Computed values

monoclinic F$_{6}$NaPuTl$_{2}$ (space group C2/m) by r2SCAN meta-GGA => magnitude of the Pu spin magnetic moment with spin-orbit coupling 4.18 μ_B, net spin magnetic moment including spin–orbit interaction 4.86 μB per formula unit
orthorhombic C$_{2}$CoTa$_{4}$ (space group Cmcm) by r2SCAN meta-GGA => magnitude of the Co spin magnetic moment with spin-orbit coupling 1.06 μ_B
monoclinic Se$_{2}$Te$_{2}$V$_{3}$ (space group C2/m) by r2SCAN meta-GGA => magnitude of the V spin magnetic moment with spin-orbit coupling 1.97 μ_B
TlReOBr4 (space group C2/m) by r2SCAN+rVV10 => magnitude of the Re spin magnetic moment with spin-orbit coupling 0.71 μ_B
monoclinic CuLi$_{4}$O$_{6}$W (space group C2) by r2SCAN meta-GGA => magnitude of the Cu spin magnetic moment with spin-orbit coupling 0.66 μ_B
Ti2TaIn (space group P4/mmm) by r2SCAN meta-GGA => magnitude of the Ti spin magnetic moment with spin-orbit coupling 0.67 μ_B
cubic O$_{6}$PuRb$_{2}$U (space group Fm$\bar{3}$m) by r2SCAN+U => magnitude of the Pu spin magnetic moment with spin-orbit coupling 3.38 μ_B, net spin magnetic moment including spin–orbit interaction 3.83 μB per formula unit
Mn2RhIr (space group I4/mmm) by r2SCAN meta-GGA => magnitude of the Mn spin magnetic moment with spin-orbit coupling 3.52 μ_B
tetragonal AuNi$_{2}$Pd$_{3}$ (space group P4/mmm) by r2SCAN meta-GGA => magnitude of the Ni spin magnetic moment with spin-orbit coupling 0.98 μ_B, magnitude of the Pd spin magnetic moment with spin-orbit coupling 0.25 μ_B, net spin magnetic moment including spin–orbit interaction 2.50 μB per formula unit
monoclinic CeScTe$_{4}$Tl$_{2}$ (space group P2/m) by r2SCAN+rVV10 => magnitude of the Ce spin magnetic moment with spin-orbit coupling 1.04 μ_B
LiTlNpCl6 (space group P-31c) by r2SCAN+U => magnitude of the Np spin magnetic moment with spin-orbit coupling 2.73 μ_B, net spin magnetic moment including spin–orbit interaction 2.87 μB per formula unit
tetragonal FeNiPt$_{6}$ (space group P4/mmm) by r2SCAN meta-GGA => magnitude of the Fe spin magnetic moment with spin-orbit coupling 3.51 μ_B, magnitude of the Ni spin magnetic moment with spin-orbit coupling 0.87 μ_B, magnitude of the Pt spin magnetic moment with spin-orbit coupling 0.30 μ_B, net spin magnetic moment including spin–orbit interaction 5.94 μB per formula unit
KPu2F8 (space group C2/m) by r2SCAN meta-GGA => magnitude of the Pu spin magnetic moment with spin-orbit coupling 3.86 μ_B, net spin magnetic moment including spin–orbit interaction 8.67 μB per formula unit
CoTiI6 (space group C2/m) by r2SCAN+U+rVV10 => magnitude of the Co spin magnetic moment with spin-orbit coupling 2.58 μ_B
hexagonal BaI$_{4}$K$_{3}$ (space group P6$_{3}$/mmc) by r2SCAN+rVV10 => magnitude of the Ba spin magnetic moment with spin-orbit coupling 0.24 μ_B, net spin magnetic moment including spin–orbit interaction 1.00 μB per formula unit
CePu3Br8 (space group C2/m) by r2SCAN+rVV10 => magnitude of the Ce spin magnetic moment with spin-orbit coupling 1.45 μ_B, magnitude of the Pu spin magnetic moment with spin-orbit coupling 5.18 μ_B
BiCoPa2O8 (space group I-4) by r2SCAN+U => magnitude of the Co spin magnetic moment with spin-orbit coupling 2.94 μ_B
tetragonal Ba$_{2}$O$_{6}$TaYb (space group I4/m) by r2SCAN meta-GGA => magnitude of the Yb spin magnetic moment with spin-orbit coupling 0.86 μ_B, net spin magnetic moment including spin–orbit interaction 0.91 μB per formula unit
SrLa2PuAs4 (space group P2/m) by r2SCAN+rVV10 => magnitude of the Pu spin magnetic moment with spin-orbit coupling 4.30 μ_B
trigonal O$_{6}$RhSrTe (space group P$\bar{3}$1c) by r2SCAN meta-GGA => magnitude of the Rh spin magnetic moment with spin-orbit coupling 0.51 μ_B, net spin magnetic moment including spin–orbit interaction 0.99 μB per formula unit
tetragonal PuS$_{4}$Th (space group P4/mmm) by r2SCAN meta-GGA => magnitude of the Pu spin magnetic moment with spin-orbit coupling 3.97 μ_B
monoclinic Nb$_{4}$Ta$_{3}$Ti$_{4}$ (space group C2/m) by r2SCAN meta-GGA => magnitude of the Ti spin magnetic moment with spin-orbit coupling 0.41 μ_B, magnitude of the Ta spin magnetic moment with spin-orbit coupling 0.14 μ_B
hexagonal Mn$_{3}$Nb$_{2}$Pt (space group P6$_{3}$/mmc) by r2SCAN meta-GGA => magnitude of the Nb spin magnetic moment with spin-orbit coupling 0.20 μ_B
monoclinic Fe$_{2}$Pt$_{8}$Zn (space group C2/m) by r2SCAN meta-GGA => magnitude of the Fe spin magnetic moment with spin-orbit coupling 3.42 μ_B, net spin magnetic moment including spin–orbit interaction 8.55 μB per formula unit
orthorhombic CrIr$_{5}$Mo$_{2}$ (space group Amm2) by r2SCAN meta-GGA => magnitude of the Cr spin magnetic moment with spin-orbit coupling 2.18 μ_B
triclinic CsI$_{8}$NpTl$_{2}$ (space group P$\bar{1}$) by r2SCAN+U => magnitude of the Np spin magnetic moment with spin-orbit coupling 3.02 μ_B, net spin magnetic moment including spin–orbit interaction 3.10 μB per formula unit
cubic Ir$_{2}$La$_{2}$O$_{7}$ (space group Fd$\bar{3}$m) by r2SCAN meta-GGA => magnitude of the Ir spin magnetic moment with spin-orbit coupling 0.00 μ_B
orthorhombic CoIr$_{2}$Ni$_{3}$ (space group Fddd) by r2SCAN meta-GGA => magnitude of the Co spin magnetic moment with spin-orbit coupling 1.92 μ_B, magnitude of the Ir spin magnetic moment with spin-orbit coupling 0.52 μ_B, net spin magnetic moment including spin–orbit interaction 5.11 μB per formula unit
MnAl2Te4 (space group I-42m) by r2SCAN+rVV10 => magnitude of the Mn spin magnetic moment with spin-orbit coupling 4.35 μ_B
tetragonal MoPt$_{7}$ (space group I4/mmm) by r2SCAN meta-GGA => magnitude of the Mo spin magnetic moment with spin-orbit coupling 0.45 μ_B, net spin magnetic moment including spin–orbit interaction 0.68 μB per formula unit
rhombohedral Ce$_{2}$I$_{2}$S (space group R$\bar{3}$m) by r2SCAN+rVV10 => magnitude of the Ce spin magnetic moment with spin-orbit coupling 1.00 μ_B
TaMnPd6 (space group P4/mmm) by r2SCAN meta-GGA => magnitude of the Mn spin magnetic moment with spin-orbit coupling 4.29 μ_B, net spin magnetic moment including spin–orbit interaction 4.73 μB per formula unit